Within DFT-LDA, titanium mononitride is found to have a D(E) averaged from about 0.2 eV below to about 0.2 eV above E_F of 0.403 states/eV per atom and an average Fermi velocity of 7.313 10⁵ m/s.
The (001) surface of Ta2VC3 [Immm] (18.3 Å film) was studied in DFT-LDA, where its D(E) averaged from about 0.2 eV below to about 0.2 eV above E_F equals 0.514 states/eV per atom.
Within DFT-LDA, the (100) surface of titanium monosilicide [Cmmm, #65] (5.4 Å thin film) is found to have a D(E) averaged from about 0.2 eV below to about 0.2 eV above E_F of 0.978 states/eV per atom.
Within DFT (PBE), TaCo₂Cu [P3m1, #156] is found to have a D(E) averaged from about 0.2 eV below to about 0.2 eV above E_F of 0.931 states/eV per atom, an average Fermi velocity of 2.918 10⁵ m/s, a spin polarization near E_F of -47.69 % and a maximum spin magnetic moment on a single atom of 1.689 μB.
YTi₂Ga₄ [I4/mmm, #139] was studied in optB88-vdW, where its D(E) averaged from about 0.2 eV below to about 0.2 eV above E_F equals 0.724 states/eV per atom.
Within DFT (PBE), the (110) surface of FeCo₄ [I4/mmm, #139] (7.1 Å thin film) is found to have a D(E) averaged from about 0.2 eV below to about 0.2 eV above E_F of 1.155 states/eV per atom, a spin polarization near E_F of -72.62 % and a maximum spin magnetic moment on a single atom of 2.901 μB.
A (100) slab of LaCuAl₃ (~8 Å thick) was studied in DFT-LDA, where its D(E) averaged from about 0.2 eV below to about 0.2 eV above E_F equals 0.632 states/eV per atom.
The (010) surface of TaNbCN [Cm, #8] (4.5 Å thin film) was studied in r2SCAN meta-GGA, where its D(E) averaged from about 0.2 eV below to about 0.2 eV above E_F equals 0.646 states/eV per atom.